DFT results

According to ωB97M-V/SMD//B3LYP-D4 with no outer waters, [Ca(C2HO4)(H2O)6]+ (solvent: water) (dodecahedral, singlet, ligand bound by 2 carboxyl O, protonated at carboxyl O; ligand, in any protonation state: oxalate) has a lowest Ca–O(carboxyl) Wiberg bond index of 0.05, a highest WBI among the bonds from Ca to the ligand's carboxyl O atoms of 0.07, a minimum Ca–water Wiberg bond order of 0.05 and a largest Wiberg index between calcium and any aqua ligand of 0.06.